When an N atom (in C8H25HfN4; bonded to 2 C and Hf; one of 2 alike) of reacted Hf(NMe2)4 (turned into C8H25HfN4 (with H from the slab, on Hf and O)) on hydroxylated (001) face of monoclinic-phase HfO2 bearing 7.6 bridging OH groups per square nanometer (coverage 0.95 per nm²) is calculated with r²SCAN ΔSCF on r²SCAN+rVV10 geometries (remark: its lab check passed, but had no case like this; other products may be lower), the N 1s core-level binding energy (CLBE, from the surface's pre-adsorption vacuum level, aligned to one measured peak) is 402.80 eV.
We ran r²SCAN+rVV10 on the reaction AlEt3 → AlEt2* + Et* (AlEt3 = triethylaluminium) at a full inhibitor layer of (dimethylamino)trimethylsilane (bound by SiMe3(NMe2) → SiC5H14N* + ½ H2; 2.0 per nm²), less one molecule per cell, on W(110) (clean surface) (1.48 nm² cell) and found that its Bader charge of the reacting Al atom at the transition state is 1.94 e and its Bader charge of the reacting C atom at the transition state is -0.36 e.
When a Ge_{As} center in GaAs (charge -1, no free-carrier scattering) is calculated with r²SCAN + T-matrix and Boltzmann transport (remark: this method missed its lab check on dopants that give free carriers; the defect's scattering is probably a little low; the change in the bonds probably reaches beyond the atoms calculated), the phonon thermal conductivity at 300 K and a defect density of 1 × 10¹⁷ cm⁻³ is 42.6 W m⁻¹ K⁻¹, the 300 K lattice thermal conductivity at a defect density of 1E18 cm-3 is 42.5 W m⁻¹ K⁻¹, the lattice thermal conductivity κl (300 K, 1e19 defects/cm³) is 42.2 W m⁻¹ K⁻¹, the lattice thermal conductivity (LTC) with 1 × 10^20 defects/cm^3 at T = 300 K is 39.7 W m⁻¹ K⁻¹ and the kL (300 K, defect conc. 1e21 cm⁻³) is 29.3 W m⁻¹ K⁻¹.
We ran HSE06-D3//r²SCAN+rVV10 on HCl adsorbed on hydroxylated MgO(111), with 13.1 bridging OH per nm² (coverage 1.09 per nm², intact) (remark: not checked against measurements; at best metastable, as a reacted form is lower in r2SCAN+rVV10) and found that its adsorption energy E_ads (negative = exothermic) is -0.19 eV.
We ran r²SCAN ΔSCF on r²SCAN+rVV10 geometries on an O atom (in F4HMoO; bonded to H and Mo; accepting 2 H bonds from O) of the adsorbed product of the step O-MoF5* + H2O → O-MoF4(OH)* + HF (earlier: MoF6 binds at O-H and loses F as HF) on hydroxylated (0001) surface of α-Al2O3 with a bridging OH density of 15.3 nm⁻² (coverage 0.73 per nm²) (remark: not checked against measurements; the product may have lower forms; less sure, as electrons probably drifted into a level that the hole pulls down) and found that its shift in O 1s core ionisation energy relative to oxygen attached to 2 H in H2O gas is -3.00 eV and its core-hole screening part of the O 1s CLS relative to O coordinated to 2 H in an isolated H2O molecule is -3.29 eV.
We ran r²SCAN ΔSCF on HSE06 geometries on a Si atom (bonded to 1 H at 1.52 Å, 1 O at 1.72 Å and 3 Si at 2.36 to 2.43 Å; bonded to the added H; 0.5 Å into the Si from the interface) at interstitial H (charge -1; 0.1 Å into the Si from the interface) in a stack of (110)Si/SiO2 structure (remark: atoms' shifts narrowly missed their lab check; one small model of the interface; the frozen core made Si's shifts 12% too large in test molecules) and found that its ΔEB(Si 2p) referenced to the mean EB inside the Si without the defect is -0.09 eV.
We ran ωB97M-V//ωB97X-D3(BJ) on gaseous RuF2(NH2)⁻ (anion of: amidodifluororuthenium) and found that its 2S+1 (ground state) is 3.
When a vacancy of Pt in free-standing monolayer 1T-PtS2 is calculated with dielectric-dependent range-separated hybrid r²SCAN (remark: the defect holds the carrier little better than the perfect sheet does; an unsure charge correction; such values missed their lab check), the transition level ε(-2/-1) measured from the VBM is 3.20 eV, the transition level ε(-2/-1) measured down from the CBM is -0.04 eV and the Fermi-level position of the -1/-2 charge-state transition, with the vacuum level as zero is -4.06 eV.
When the gas-phase reaction SiMe3(NC4H8) + HF → SiMe2F(NC4H8) + CH4 (NC4H8: pyrrolidino) is calculated with ωB97M-V//PBE0-D3(BJ), the reaction enthalpy ΔHr at T = 298 K is -162.4 kJ mol⁻¹, the reaction Gibbs free energy at 298 K and 1 bar is -161 kJ mol⁻¹, the reaction Gibbs free energy at 500 K and 1 bar is -160 kJ mol⁻¹ and the reaction Gibbs free energy at 700 K and 1 bar is -157 kJ mol⁻¹.
When a periodically ordered alloy containing 1 Y_Al per 4 Al lattice sites in AlN (P63mc) (wurtzite structure, neutral Al3YN4 cell of symmetry P3m1, Y fills whole (0001) planes, in tension along [0001], other stresses relaxed) is calculated with RPBE, the true tensile stress at 1% strain is 2.42 GPa, the true tensile stress at 2.5% strain is 6.18 GPa, the true tensile stress at 5% strain is 12.5 GPa, the true tensile stress at 7.5% strain is 18.2 GPa, the true tensile stress at 10% strain is 22.9 GPa and the true tensile stress at 12.5% strain is 25.8 GPa.
We ran r²SCAN-D4//ωB97X-D3(BJ) on gaseous GeMe2(NH2) (name: amidodimethylgermanium) (remark: not checked against measurements) and found that its IP_vert is 7.01 eV, its IP_ad is 6.04 eV, its vertical electron affinity (VEA) is 0.38 eV, its adiabatic electron affinity (AEA) is 1.11 eV and its vertical detachment energy of the anion is 1.84 eV.
We ran r²SCAN+rVV10 on the reaction MoCp2H2 → MoH2(C5H5)* + C5H5* (MoCp2H2 = bis(cyclopentadienyl)dihydridomolybdenum) on Pt(111) (clean surface) (1.07 nm² cell) (remark: this method missed its lab check on barriers; a higher saddle may lie on the way; its electronic state is in doubt; the adsorbed molecule has a nearly broken bond; the path was followed in a higher electronic state) and found that its energy barrier with respect to the adsorbed state is 0.43 eV.
When dissociative electron attachment to gas-phase NbO(NH2) forming NH2⁻ and NbO is calculated with B2GP-PLYP-D3(BJ)//ωB97X-D3(BJ) (remark: not checked against measurements), the thermochemical threshold at 0 K is 3.00 eV.
When HBr on Si(100)-(2×1) where every dimer carries one NH2 on one atom and one H on the other, the NH2 always on the same side of the row (coverage 0.85 per nm², reacted: split into Br (unbound) and H (on N), 1 Br-H bond opened) is calculated with r²SCAN+rVV10 (remark: not checked against measurements; other products may be lower), the reactive chemisorption energy, gas-phase reference (negative = exothermic) is -1.07 eV.
We ran ωB97M-V/SMD//B3LYP-D4 on the first transition state in the aqueous cleavage of the Si-H bond of SiH(SiH3)2-H (a cluster model of silicon) by water (helped by ethylenediamine) (3 further explicit waters, etchant at 1 mol/L, associative path; at this point: Si-O forms) and found that its Wiberg bond order (WBO) of the silicon–hydrogen bond to the leaving group is 0.93, its IAO-derived charge of the silicon center is 0.30 e, its IAO atomic charge on the departing H atom is -0.14 e and its bond order (Wiberg) of the nascent Si–O bond is 0.20.
We ran RPBE//rev-vdW-DF2 on CH3NH2/IrAl(110) with mixed Al/Ir termination (remark: the same calculation in rev-vdW-DF2 missed its lab check on binding energies) and found that its Gibbs adsorption energy within the harmonic approximation at 200 °C and 10 Pa is 0.78 eV, its Gibbs adsorption energy within the harmonic approximation at 300 °C and 10 Pa is 1.03 eV and its Gibbs adsorption energy within the harmonic approximation at 400 °C and 10 Pa is 1.28 eV.
We ran r2SCAN on an O atom (bonded to 3 In and 1 Ga; 3.89 Å from the defect) at an O vacancy (charge +2; the missing O was bonded to 2 In and 2 Zn; nearest metals In at 2.0 Å, Zn at 2.3 Å, Zn at 2.3 Å, In at 3.0 Å and Zn at 3.4 Å) in a-In–Ga–Zn–O with cation ratio In:Ga:Zn = 3:1:1 (remark: not checked against measurements; a learned potential made the glass; includes a lasting rearrangement of the glass; without the cell's charged background, about 0.2 eV higher per unit of positive charge; with the core hole its sign may differ) and found that its initial-state O 1s core-level binding energy shift relative to the O average in the defect-free film is 0.62 eV and its defect-induced initial-state shift in the O 1s binding energy of the same atom is 0.46 eV.
We ran r²SCAN on HSE06 geometries on the P_{Ge}-v_{Si} complex in zinc-blende SiGe (an ordered alloy, charge -1, spin 1, about C3v symmetry, nucleus: Si with 4 Ge at 2.40 to 2.41 Å, 2.41 Å from the atom with the most spin, mean of 3 alike) (remark: the ground state is unsure) and found that its integrated spin magnetization in the atom's Voronoi volume is 0.026 electrons.
When an O atom (bonded to 1 In and 2 Ga; 3.40 Å from the defect) at interstitial H (charge -1; as a hydroxyl; nearest metals Zn at 2.3 Å, Ga at 2.4 Å, Ga at 2.4 Å, In at 2.8 Å and In at 2.9 Å) in amorphous In-Ga-Zn oxide (In:Ga:Zn = 2:2:1) is calculated with r2SCAN (remark: such values missed their lab check; a learned potential made the glass; it may ionize in a larger cell; metals trap two of the electrons, and in HSE06 such forms are almost never as stable as charge +1), the ¹⁷O quadrupolar coupling constant C_Q is 4.76 MHz and the EFG tensor asymmetry is 0.16.
We ran rev-vdW-DF2 on r²SCAN+rVV10 geometries on the reaction Zr-O + NH3 → Zr-NH2 + H-O of one molecule with one Zr-O bond in ZrO2 glass (at one 2.03 Å bond picked for a low transition state, with the attacked Zr bonded to 7 O, and the leaving O to 3 Zr at angles of 106° and 110° to the bond) (remark: the same calculation in r2SCAN+rVV10 missed its lab check on reaction energies; a learned potential made the glass; other bonds change too; the search is unsure in glasses with a metal; the attacked bond doesn't fully break) and found that its ΔrE relative to the infinitely separated molecule and glass, negative if exoergic is 0.12 eV.
When gaseous IrCp(thf) (name: (cyclopentadienyl)(tetrahydrofuran)iridium) is calculated with ωB97X-D3(BJ) (remark: a ground state's spin is unsure), the shortest center-to-ligand Ir-C distance is 2.149 Å, the max. central atom-ligand distance d(Ir-C) is 2.324 Å, the Ir-O internuclear distance is 2.126 Å and the Cp(centroid)–Ir–O angle is 146 degrees.
We ran ωB97M-V/SMD//B3LYP-D4 on the second transition state in the aqueous cleavage of the Si-F bond of Si(OSiH3)3-F (a cluster model of fluorinated SiO2) by water (helped by H3PO4) (3 further explicit waters, etchant at 1 mol/L, associative path; at this point: H transfer) and found that its Wiberg bond order (WBO) of the silicon–fluorine bond to the leaving group is 0.50, its IAO-derived charge of the silicon center is 1.91 e and its IAO atomic charge on the departing F atom is -0.63 e.
When pseudomorphic Ag on clean ZrN(100) (1 monolayer) is calculated with r²SCAN+rVV10, the E_vac − EF is 4.73 eV, the shortest interfacial bond length to substrate N is 2.50 Å, the average Bader charge of the first-layer atoms is -0.20 e, the absolute value of the Hirshfeld-projected spin moment per atom, top layer is 0.00 Bohr magnetons and the first moment of the top layer's d-projected DOS relative to EF is -3.91 eV.
We ran r²SCAN-D4/SMD//B3LYP-D4 on Si-H bond cleavage in Si(GeH3)F2-H (a cluster model of SiGe) by F⁻ in aqueous solution (3 further explicit waters, etchant at 1 mol/L, associative path) (remark: this method missed its lab check) and found that its Gibbs energy of the fourth transition state relative to the separated reactants (Si-H breaks and 3 H transfers, 25 °C) is 42.7 kJ/mol and its G_rel of the product complex (25 °C, reference: infinitely separated reactants) is -108.8 kJ mol⁻¹.